Simulation summary

| crystal | space group | method | remark | result | experiment |
|---|---|---|---|---|---|
| monoclinic Pd5B2(100) on a tetragonal SnO2(101) substrate | - | r²SCAN+rVV10 | - | shortest interatomic distance across the interface 1.39 Å; interfacial dipole -0.672 eV | - |
| Fm-3m MgO(100) on I41/a ZrGeO4(001) | - | r²SCAN+rVV10 with HSE06 band edges | - | barrier height for holes going from MgO to ZrGeO4 0.757 eV; barrier height for electrons going from ZrGeO4 to MgO 1.63 eV | - |
| hexagonal Tm(0001) on top of 4H SiC(0001)B, coincidence cell 2 | - | r²SCAN+rVV10 with HSE06 band edges | this method failed a lab check: a barrier's change between two metals on one substrate; 4f levels left out | n-type Schottky barrier height 1.50 eV; p-type Schottky barrier height 1.64 eV | - |
| InGaAs (In fraction 0.6875)/InAlAs (In fraction 0.5625), strained to In0.625Al0.375As (001) | - | HSE06 + SOC | - | barrier height for electrons going from In0.6875Ga0.3125As to In0.5625Al0.4375As 0.545 eV; barrier height for holes going from In0.6875Ga0.3125As to In0.5625Al0.4375As 0.233 eV; calculated Eg(In0.6875Ga0.3125As) 0.464 eV; calculated Eg(In0.5625Al0.4375As) 1.24 eV | - |
| PbFCl-type NdOCl(001) grown on tetragonal ZrO2(001) | - | r²SCAN+rVV10 with HSE06 band edges | 4f levels left out | barrier height for holes going from NdOCl to ZrO2 0.618 eV; barrier height for electrons going from ZrO2 to NdOCl 0.865 eV | - |
| rhombohedral Bi2Te3(0001) on an orthorhombic Ag5SbS4(010) substrate | - | r²SCAN+rVV10 | - | ideal work of separation 0.249 J/m^2; shortest interatomic distance across the interface 3.40 Å; interfacial dipole -0.282 eV | - |
| hexagonal Ru(10-11) on a hexagonal AlN(11-20) substrate | - | r²SCAN+rVV10 | this method failed a lab check: work of separation | ideal work of separation 2.75 J/m^2 | - |
| cubic SrF2(110) grown on tetragonal InGaP2(100) [zincblende (110)] | - | r²SCAN+rVV10 with HSE06 band edges | - | barrier height for holes going from SrF2 to InGaP2 -5.43 eV; barrier height for electrons going from InGaP2 to SrF2 1.86 eV | - |
| hexagonal InN(10-10) on a rhombohedral LaSb5O12(10-11) substrate | - | r²SCAN+rVV10 | - | ideal work of separation 0.783 J/m^2; shortest interatomic distance across the interface 2.14 Å; interfacial dipole -1.81 eV | - |
| Fm-3m YSb(100) on Fm-3m SrS(100), fit 2 | - | r²SCAN+rVV10 with HSE06 band edges | this method failed a lab check: a barrier's change between two metals on one substrate | n-type Schottky barrier height 1.53 eV; p-type Schottky barrier height 1.89 eV | - |
| BeO(10−10)/Ir(001) interface | - | r²SCAN+rVV10 with HSE06 band edges | - | n-type Schottky barrier height 5.85 eV | - |
| OZn | - | DFT-r2SCAN | - | G 42 GPa; Young's modulus 115 GPa | shear modulus = 45.6 GPa (ceramic, pore-free), Young's modulus = 123.5 GPa (ceramic, pore-free) |
| Nb(110) on Sc2O3(110) (bixbyite structure) | - | r²SCAN+rVV10 | - | metal–substrate distance 1.94 Å | - |
| ErIr2La (113) surface | P4/mmm, no. 123 | DFT-PBEsol | - | specific surface energy 1.34 J/m^2 | - |
| orthorhombic CoGe2(111) on a cubic Na2Se(111) substrate | - | r²SCAN+rVV10 | - | shortest interatomic distance across the interface 2.54 Å; interfacial dipole 1.92 eV | - |
| hexagonal Sc5Si3(0001) on a fluorite ThO2(111) substrate | - | r²SCAN+rVV10 | this method failed a lab check: work of separation | ideal work of separation 1.45 J/m^2 | - |